DFT results

With r2SCAN+rVV10, we obtain for orthorhombic Ag2SeSnTe2 (Cmc21) a G of 12 GPa and an elastic modulus of 32 GPa.

With r2SCAN+U, we obtain for orthorhombic Ba4Cu2O9Sc2 (Fmmm) a bulk elastic modulus of 102 GPa.

With r²SCAN, we obtain for the (001) surface of B11 TiAu (P4/nmm) a workfunction of 4.80 eV.

With phonons alone in r2SCAN, at 300 K, we obtain for monoclinic B3Pt4 (C2/c) an electron MFP at 300 K from r²SCAN of 5.7 nm.

Calculations on tetragonal CoLaO4Sr (I4mm) with r2SCAN+U yield a total magnetic moment per atom of 0.00 Bohr magnetons per atom.

Calculations on stannite-type CuInSe4Zn2 with phonons at Γ and the response to a field (r2SCAN) yield a zero-frequency dielectric constant ε(0) given to AMSET of 11.1 and a ħω_po of 27 meV.

Calculations on cubic Co8N(111) (Fm-3m) with r²SCAN yield a workfunction of 5.17 eV.

With Boltzmann equation in r2SCAN, we obtain for trigonal CrO6TeY (P-31c) (remark: without scattering by spins) a max-to-min anisotropy ratio of the phonon thermal conductivity at 300 K from r²SCAN BTE calculations of 1.46, a r2SCAN BTE phonon thermal conductivity κph in the direction of poorest heat conduction at 300 K of 9.51 W m⁻¹ K⁻¹ and a κl,avg (300 K, phonon BTE, r2SCAN) of 12.45 W m⁻¹ K⁻¹.

Calculations on cubic O8SiZr3 (P-43m) (temperature: 300, grain: 20, mass of: Zr, mass: 47.9) with Boltzmann equation in r2SCAN, with Zr's mass set to 47.9 yield a r2SCAN Boltzmann-transport lattice thermal conductivity κ_lat at 300 K, averaged over x, y and z, with the mass of one element artificially changed of 8.32 W m⁻¹ K⁻¹, a phonon thermal conductivity κph in the highest-κ direction at 300 K, from the Boltzmann equation with r2SCAN and a modified mass for one element of 8.32 W m⁻¹ K⁻¹, a κ_lat along the lowest-conductivity axis (T = 300 K, BTE, r²SCAN, mass of one atomic species changed) of 8.32 W m⁻¹ K⁻¹, a ratio of maximum to minimum directional lattice thermal conductivity at 300 K from the Boltzmann transport equation with r2SCAN and an altered atomic mass for one element of 1.00, a κ_lat (avg., isotopically pure, 300 K, r2SCAN-BTE, mass of one element modified) of 8.38 W m⁻¹ K⁻¹ and an average phonon linewidth-to-frequency ratio at 300 K from the r2SCAN Boltzmann transport equation with the mass of one element modified of 1.55 %.

Calculations on tetragonal Hg2Mg3Se5 (I-4m2) with r²SCAN yield an atomic volume of 27.5 Å^3/atom.

Calculations on hexagonal Al3BaCu2 (P6/mmm) with r²SCAN yield an electrical resistivity of a square nanowire 8 nm wide at 300 K (r2SCAN) of 22.4 μΩ·cm.

Calculations on monoclinic ferrous oxide (FeO) (C2/c) (temperature: 300) with Boltzmann equation in the hybrid HSE06 yield an average phonon broadening relative to mode frequency at 300 K from the BTE with the HSE06 hybrid functional of 4.10 % and a coherence (tunnelling) conductivity normalised to total κL at 300 K (HSE06 + BTE) of 4.42 %.